Calculated properties

formula & space group & case & theory & remark & result \\
\hline
monoclinic iridium rhodium phosphide IrRhP$_{4}$ & Pc, monoclinic & - & r²SCAN & - & strong optical absorption onset E$_{onset}$ at 10 μm⁻¹ 1.633 eV; reflectance (589 nm) 44.32 %; 589 nm refractive index 4.768; extinction coefficient at 589 nm 0.991; 193 nm refractive index 1.959; extinction coefficient at 193 nm 2.440 \\
orthorhombic PtCoRh$_{3}$Ni$_{3}$ intermetallic & Pmm2, orthorhombic & - & GGA-PBEsol & - & density of states within about 0.4 eV of the Fermi energy 1.580 states/eV per atom; spin polarization near the Fermi level -11.15 %; maximum site-projected spin moment 1.722 μB; mixing enthalpy with respect to Pmm2 PtCo$_{4}$Ni$_{3}$ and Pmm2 PtRh$_{4}$Ni$_{3}$ 9.660 meV atom⁻¹ \\
tetragonal ScPd$_{4}$Au$_{3}$ intermetallic & I4/mmm, tetragonal & (100) surface plane, 8.2 Å film & SevenNet-0 (machine-learned potential) & - & surface formation energy 1.24 J m-2 \\
Ca8Mg3Zn3 & Amm2 & - & r²SCAN & - & ΔE$_{f}$ -0.10 eV atom⁻¹ \\
Ti3InAl2 & P4/mmm & (110) surface, 6.1 Å film & r²SCAN & - & density of states within about 0.2 eV of the Fermi energy 1.207 states/eV per atom \\
BaSr4Au2O8 & I4/mmm & - & LDA & doubtful: it includes the strain energy of another functional's geometry & mixing enthalpy with respect to I4/mmm Ba$_{5}$Au$_{2}$O$_{8}$ and I4/mmm Sr$_{5}$Au$_{2}$O$_{8}$ -8.989 meV atom⁻¹ \\
Hf2Zr2VS10 & C2/m & Ga substituting for Zr, 1 in 4 & TASK & - & cell spin magnetic moment 1 μB; maximum site-projected spin moment 1.314 μB \\
tetragonal Ag$_{3}$Cu intermetallic & P4/nmm, tetragonal & - & vdW-DF-C09 & doubtful: it includes the strain energy of another functional's geometry & ΔE$_{f}$ 0.04 eV atom⁻¹ \\
MoFe4 & I4/m & (110) surface, 18.0 Å film & r²SCAN & doubtful: it includes the strain energy of another functional's geometry & surface formation energy 2.82 J m-2 \\
tetragonal VGa$_{3}$ intermetallic & I4/mmm, tetragonal & - & HSE06 & - & density of states within about 0.2 eV of the Fermi energy 0.116 states/eV per atom \\
Mg2Cr2O7 & C2/m & (110) surface, 4.9 Å film & r2SCAN+rVV10 & - & magnetic moment per atom 0.18 μB/atom \\
orthorhombic WPt$_{2}$ intermetallic & Cmcm, orthorhombic & (001) surface plane, 6.8 Å film & MVS & - & E$_{vac}$ − E$_{F}$ 5.16 eV \\